When AlMnS7Y3 (space group P6_3) (temperature: 600 K) is calculated with r²SCAN, the 50% thermal conductivity accumulation frequency is 42 cm^-1 and the 90% thermal conductivity accumulation frequency is 100 cm^-1.
When SnS2 (space group Fd-3m) (at 300 K) is calculated with r²SCAN, the 50% thermal conductivity accumulation frequency is 40 cm^-1 and the 90% thermal conductivity accumulation frequency is 76 cm^-1.
When Ba2Bi2Sr (space group Cmc2_1) (temperature: 300 K) is calculated with r²SCAN+rVV10, the 50% thermal conductivity accumulation frequency is 20 cm^-1 and the 90% thermal conductivity accumulation frequency is 54 cm^-1.
We ran r²SCAN+rVV10 on ordered CdSe0.2S0.8 (space group R3m) (temperature: 300 K) and found that its 50% thermal conductivity accumulation frequency is 33 cm^-1 and its 90% thermal conductivity accumulation frequency is 72 cm^-1.
When Sc2Se4Zn (space group Fd-3m) (temperature: 300 K) is calculated with r²SCAN, the 50% thermal conductivity accumulation frequency is 43 cm^-1 and the 90% thermal conductivity accumulation frequency is 108 cm^-1.
We ran r²SCAN+rVV10 on Ge2Se3Sn (space group P3m1) (temperature: 300 K) and found that its 50% thermal conductivity accumulation frequency is 52 cm^-1 and its 90% thermal conductivity accumulation frequency is 131 cm^-1.
We ran r²SCAN+U on Co3O12P3Sr (space group Imma) (temperature: 600 K) and found that its 50% thermal conductivity accumulation frequency is 63 cm^-1 and its 90% thermal conductivity accumulation frequency is 235 cm^-1.
When Mn2Pd3O8 (space group C2/m) (at 600 K) is calculated with r²SCAN+U, the 50% thermal conductivity accumulation frequency is 64 cm^-1 and the 90% thermal conductivity accumulation frequency is 159 cm^-1.